Simulation summary

According to G0W0@ωB97X-D3(BJ)//ωB97X-D3(BJ), gaseous FeI(CO)4 (name: tetracarbonyliodoiron) (remark: not checked against measurements) has a binding energy of occupied level 13 (counted from the highest, with levels of like energy grouped) of 10.4 eV, a binding energy of occupied level 14 (counted from the highest, with levels of like energy grouped) of 15.3 eV, a binding energy of occupied level 15 (counted from the highest, with levels of like energy grouped) of 15.4 eV, a binding energy of occupied level 16 (counted from the highest, with levels of like energy grouped) of 15.5 eV, a binding energy of occupied level 17 (counted from the highest, with levels of like energy grouped) of 16.6 eV and a binding energy of occupied level 18 (counted from the highest, with levels of like energy grouped) of 17.0 eV.
According to harmonic transition-state theory on RPBE//rev-vdW-DF2, the reaction SiH3CH3* → CH3* + SiH3* on Si-terminated TaSi2(10-12) precovered with 17.7 Ta per nm² (1.53 nm² cell) (remark: the layer has a lower arrangement that the search missed; the barrier may be too high, as the path starts above the reactants' lowest state) has a log10 of the reaction probability per collision from the gas (300 °C) of 0.0.
At the HSE06 on r2SCAN+rVV10 geometries level, a Pca2_1 ZrO₂ (001) slab in vacuum (3 cation layers) (P ∥ c, OH⁻(ads) on the P+ face and H⁺(ads) on the P− face, 1 of each per 27 Å² cell) (remark: not checked against measurements; the bare film is only metastable) shows an energy change from the bare film (per pair of charges put on the faces, taking up H2O, negative if favorable) of -3.027 eV.
According to DD-PBE0 on r2SCAN geometries, gallium interstitial in amorphous Al₃O₃N (EF = Eg/2 above the VBM) (remark: not checked against measurements; a learned potential made the glass) has a most stable charge state of 1 e.
At the DFT-r2SCAN level, an O atom (bonded to 2 In and 2 Zn; 2.72 Å from the defect) at interstitial H (charge +1; as a hydroxyl; nearest metals Zn at 2.5 Å, In at 2.6 Å, Zn at 2.6 Å, Zn at 2.6 Å and In at 3.0 Å) in indium zinc oxide (amorphous, 1 In per 2 Zn) (remark: such values missed their lab check; a learned potential made the glass; includes a lasting rearrangement of the glass) shows a quadrupole coupling C_Q of ¹⁷O of -1.87 MHz and a field-gradient asymmetry η of 0.46.
According to DFT-HSE06, a technetium substitutional on titanium in rutile titanium dioxide (P4₂/mnm, #136) (μ_tot(q = 0) = 3 μB, μ_tot(q = -1) = 2 μB) (remark: depends on the cell's size) has a mass-weighted displacement ΔQ between the charge states (0/-1) of 2.31 amu^½ Å and a largest displacement of an atom between the charge states (0/-1) of 0.16 Å.
According to PBEsol on r2SCAN geometries, an extra Ir atom in amorphous La2Hf2O7 (mean over cells' lowest sites) (remark: not checked against measurements; a learned potential made the glass) has a transition level above valence band (+3/+2) of 0.87 eV, a transition level above valence band (+2/+1) of 1.21 eV and a transition level above valence band (+1/-1) of 2.09 eV.
At the HSE06 ΔSCF on r2SCAN geometries level, an yttrium substitutional on tin paired with an yttrium substitutional on tin in α-tin monoxide (P4/nmm, #129) (charge 0, atom: Y with 5 O at 2.17 to 2.28 Å, part of the defect) (remark: such values missed their lab check, which had only other elements) shows a core-level Y 3d binding-energy shift (relative to Y on Sn's site at charge +1) of -0.61 eV.
According to DFT-r2SCAN, an Al vacancy near the interface of pseudomorphic Al0.5Ga0.5N on GaN(0001) (1.0 Å into the Al0.5Ga0.5N from interface 2, the N face, (000-1), of GaN against Al0.5Ga0.5N, at a site bonded to 4 N) (remark: one site in one model; one charge is only metastable; the defect moves or rebonds away from this site; a broken-symmetry spin state; the same calculation in HSE06 missed its lab check) has a transition level above valence band of GaN (+2/+1) of -0.29 eV.
At the ωB97M-V/SMD//B3LYP-D4 level, Zr–O bond cleavage in ZrF₃-OZr(OH)₃ (a cluster model of ZrO₂) by OH⁻ in aqueous solution (3 more waters included explicitly, 1 mol dm⁻³ etchant, proceeds by hydrolysis) (remark: this method missed its lab check; the metal has fewer neighbors than in many solids, so may react far more easily than its film; the metal may hold too few waters; ωB97M-V's barriers on metals are below measured ones; forms with a further bridge, which can be much lower, were left out) shows a Gibbs energy barrier at 25 °C (largest rise from the reactants or any minimum reached first) of 61.7 kJ/mol and a log10 of the Eyring rate per bond in s⁻¹ (25 °C, 1 mol/L of etchant) of 2.0.
At the HSE06 ΔSCF on r2SCAN geometries level, an O atom (neighbours Zn at 1.97 Å (which has 4 O), In at 2.15 Å (5 O), In at 2.18 Å (3 O), Zn at 2.27 Å (5 O); 3.51 Å from the defect) at an O vacancy holding one H (charge -1; as H on metal; the missing O was bonded to 1 In, 1 Ga and 1 Zn; nearest metals Ga at 1.6 Å, In at 1.9 Å, Zn at 1.9 Å, Ga at 3.2 Å and In at 3.5 Å) in amorphous InGaZnO₄ generated with a cooling rate of 3 K/ps (remark: not checked against measurements; a learned potential made the glass; metals trap two of the electrons, and in HSE06 such forms are almost never as stable as charge +1; includes a lasting rearrangement of the glass; without the cell's charged background, about 0.2 eV higher per unit of positive charge) shows a core-level O 1s binding-energy shift (relative to its element's mean in the defect-free film) of -0.54 eV.
At the BEEF-vdW on rev-vdW-DF2 geometries level, an ordered monolayer of the carboxylic acid C19H38O2 (R-COOH → RCOO* + ½ H2, R = octadecyl) on bare ZrN(100) (remark: not checked against measurements; a small difference, which magnifies errors) shows a reaction energy per added molecule (on going from 3.18 to 3.82 per nm², negative if favourable) of -5.5 eV and a reaction energy per added molecule (on going from 3.82 to 4.77 per nm², negative if favourable) of -3.5 eV.
According to optB88-vdW//rev-vdW-DF2, Al(C₂H₅)₂Cl(ads) → Al(C₂H₅)₂(ads) + Cl(ads) on Al-terminated NiAl(100) (remark: this method puts whole depositions too far uphill) has a reaction energy (each species adsorbed separately) of -0.21 eV.
At the r2SCAN on r2SCAN+rVV10 geometries level, a Ru atom (in HO3Ru; bonded to 3 O, and to 2 Ge of the surface) of reacted RuO4 (split into GeHO3Ru (with GeH from the slab, on Ge) and O (on Ge)) on Ge(100)-(2×1) with the dangling bond of every dimer atom saturated by one H (adsorbed at an areal density of 0.78/nm²) (remark: other products may be lower) shows a Bader charge of Ru (ground state) of 1.13 e.
According to HSE06 on r2SCAN geometries, an O atom (bonded to 2 In and 2 Ga at 1.85 to 2.37 Å) in indium gallium oxide (amorphous, 1 In per 2 Ga) (defect-free, melt-quenched sample 3) (remark: such values missed their lab check; a learned potential made the glass; the sign means little, as η is near 1) has a quadrupole coupling C_Q of ¹⁷O of -1.84 MHz.
According to PBE0-D3(BJ)//ωB97X-D3(BJ), the gas-phase reaction Ga(CH₃)₃ + CH₃SH → Ga(CH₃S)(CH₃)₂ + CH₄ (remark: the same calculation in ωB97M-V missed its lab check on activation energies) has an activation enthalpy at 298 K (from separated reactants, singlet path) of 24.4 kJ/mol.
At the HISS level, a vanadium substitutional on gallium in β-gallium oxide (C2/m, #12) (6-coordinate Ga site, mean Ga–O bond length 2.00 Å, spin-only moments 0 μB (charge +2) and 1 μB (charge +1), charge +2 in a higher-lying local minimum) (remark: the host also self-traps holes; such barriers missed their lab check, and real ones can be far lower) shows a classical capture barrier from the configuration-coordinate curves (hole capture at charge +1) of 0.00 eV and a Marcus capture barrier (hole capture at charge +1) of 0.01 eV.
At the DFT-HSE06 level, a boron substitutional on gallium paired with a missing gallium atom in zinc-blende gallium arsenide (F-43m, #216) (charge -1, spin 1, about Cs symmetry, nucleus: Ga with 4 As at 2.44 to 2.50 Å, 4.32 Å from the atom with the most spin, mean of 2 alike) (remark: the isotropic part lacks core polarization) shows a principal ⁶⁹Ga hyperfine value (smallest in size) of -17.1 MHz, a principal ⁶⁹Ga hyperfine value (middle in size) of -20.1 MHz and a principal ⁶⁹Ga hyperfine value (largest in size) of -21.4 MHz.
At the rev-vdW-DF2 level, the Al(CH₃)I* → Al(CH₃)* + I* step on the (001) face of Al/Cu-terminated η2-CuAl, indexed with b < c < a (remark: this method puts whole depositions too far uphill) shows a reaction energy (each species adsorbed separately) of -0.07 eV.
At the DLPNO-CCSD(T)/CBS//B3LYP-D4 plus ωB97M-V/SMD solvation with no outer waters and a literature proton hydration energy level, [In(C₂HO₄)(H₂O)₅]²⁺ = [In(C₂O₄)(H₂O)₄]⁺ + H₂O + H⁺ (aqueous) (ligand, in any protonation state: oxalate) (remark: the same calculation in ωB97M-V/SMD missed its lab check; the method's mean absolute error on like measurements is 4.4 log units) shows a pKa at 25 °C of -6.2.
According to r2SCAN+rVV10, the reaction Si-O + NH3 → Si-NH2 + H-O of one molecule with one Si-O bond in amorphous HfSiO4 (at one 1.62 Å bond picked as typical, with the attacked Si bonded to 4 O, and the leaving O to 2 Si at an angle of 138° to the bond) (remark: barely checked against measurements; a learned potential made the glass; other bonds change too; probably about 0.2 eV too low, to judge by coupled cluster on molecules; the search is unsure in glasses with a metal) has a transition-state energy (relative to the free gas and the empty glass) of 2.21 eV.
At the RPBE//r2SCAN+rVV10 level, the ligand transfer F* + Zn(C2H5)2 → C2H5* + ZnF(C2H5), which hands C2H5 to a top Al atom (originally bonded to 4 F and 2 O) on a-AlOF (1.39 nm² surface cell) (remark: r2SCAN+rVV10 missed its lab check on barriers; one site of one small amorphous model; the starting site has a lower form) shows an activation barrier (from the adsorbed state) of 1.32 eV, a transition-state energy (relative to the separated reactants) of 1.89 eV and a reverse barrier (from the adsorbed products) of 0.27 eV.
According to DD-PBE0 on HSE06 geometries, a hafnium substitutional on aluminum paired with a zinc substitutional on aluminum in alpha-alumina (R-3c, #167) (charge +1, spin 1/2, about C1 symmetry, nucleus: Hf with 6 O at 1.99 to 2.09 Å, part of the defect, 3.98 Å from the atom with the most spin) (remark: HSE06, which gave the structure, may spread the hole too far) has a net spin on the atom (in its Voronoi cell) of -0.002 electrons.
According to LAK on r2SCAN geometries, an O atom (bonded to 2 Ga and 1 Zn; 3.90 Å from the defect) at interstitial H (charge -1; as a hydroxyl; nearest metals Ga at 2.3 Å, Ga at 2.4 Å, Ga at 2.6 Å, Ga at 2.7 Å and Ga at 2.8 Å) in amorphous oxide with a metal composition of In:Ga:Zn = 1:4:1 (remark: such values missed their lab check; a learned potential made the glass; metals trap two of the electrons, and in HSE06 such forms are almost never as stable as charge +1; includes a lasting rearrangement of the glass) has a quadrupole coupling C_Q of ¹⁷O of 5.27 MHz.
According to r2SCAN + defect scattering theory, interstitial B next to a vacancy of Nb in NbSi2 (P6222) (in a hole beside the vacant site) (remark: not checked against measurements) has a residual resistivity in the dilute limit (averaged over directions) of 80.6 μΩ cm per at.%, a residual resistivity in the dilute limit (along a) of 98.4 μΩ cm per at.% and a residual resistivity in the dilute limit (along c) of 44.8 μΩ cm per at.%.
According to ωB97M-V/SMD//B3LYP-D4, aqueous Hf-O scission with H₃PO₄ as the etching species (Hf(OH)F₂-OHf(OH)₃ cluster for HfO₂) (3 extra explicit H2O, [etchant] = 1 M, incoming ligand coordinates to the metal first) (remark: this method missed its lab check; no saddle was found, so a constrained structure stands in for it; in ωB97M-V/SMD it lies below a neighboring minimum, so is no barrier from that side; includes the metal's uptake of water; the metal may hold too few waters; forms with a further bridge, which can be much lower, were left out) has a Gibbs energy of the third transition state relative to the separated reactants (Hf-O breaks, 25 °C) of -116.5 kJ/mol.
According to transition-state theory on HSE06-D3(BJ)//r2SCAN+rVV10 with a CCSD(T) cluster correction, the etch step (*N)2(*NH)SiH + HF(g) + NH3(g) → (*N)2SiHF···*NH2 + NH3(g) (HF adding across the Si-N back bond (to *NH), with NH3 as the proton's relay) on β-Si3N4(0001) with 6.0 Si-H and 6.0 NH per nm² (1.50 nm² cell) (remark: r2SCAN+rVV10 missed its lab check on barriers) has a log10 of the rate constant of crossing the barrier in s⁻¹ (from the adsorbed state, 25 °C) of -9.0, a log10 of the rate constant of crossing the barrier in s⁻¹ (from the adsorbed state, 250 °C) of -0.4 and a log10 of the rate constant of crossing the barrier in s⁻¹ (from the adsorbed state, 600 °C) of 4.2.
At the HSE06 on r2SCAN geometries level, a Zn atom (bonded to 4 O at 1.95 to 2.18 Å) in indium zinc oxide (amorphous, 1 In per 3 Zn) (defect-free, melt-quenched sample 5) (remark: such values missed their lab check; a learned potential made the glass) shows a quadrupole coupling C_Q of ⁶⁷Zn of -25.5 MHz.
According to optB88-vdW//rev-vdW-DF2, the reaction cyclo[CH(O)CHCHCHCH]* → (Cp)* + O* on Cu(111) (remark: not checked against measurements) has a reaction energy (each species adsorbed separately) of -0.63 eV.
At the rev-vdW-DF2 level, the reaction Al(acac)I2* → Al(acac)I* + I* on Al-terminated Ni2Al3(10-11) (acac: acetylacetonate) (remark: this method puts whole depositions too far uphill) shows a reaction energy (each species adsorbed separately) of -0.65 eV.
According to PBE0-D3(BJ)/SMD//B3LYP-D4 with no outer waters and a literature proton hydration energy, the reaction [TeO(HO₂)₂(OH)₃]⁻(aq) ⇌ [TeO₂(HO₂)₂(OH)₂]²⁻(aq) + H⁺(aq) (ligand, in any protonation state: peroxide) (remark: the same calculation in ωB97M-V/SMD missed its lab check; the method's mean absolute error on like measurements is 4.1 log units) has a pKa at 25 °C of 11.8.
At the DFT-HSE06 level, a carbon substitutional on oxygen paired with an yttrium substitutional on hafnium in hafnium oxide (HfO₂) (Pca2₁, #29) (charge 0, spin 1/2, on the O site with 4 Hf at a mean 2.18 Å, about C1 symmetry, nucleus: O with 3 Hf at 2.04 to 2.14 Å, 2.68 Å from the atom with the most spin) (remark: the electron may be partly the host's own) shows an isotropic ¹⁷O hyperfine coupling a of -12.3 MHz, an axial ¹⁷O hyperfine coupling b (A∥ = a + 2b) of -5.50 MHz, a quadrupole coupling eQVzz/h of ¹⁷O of 1.65 MHz, a field-gradient asymmetry η of 0.29, a net spin on the atom (in its Voronoi cell) of 0.037 electrons and a net s spin on the atom (in its PAW sphere) of 0.002 electrons.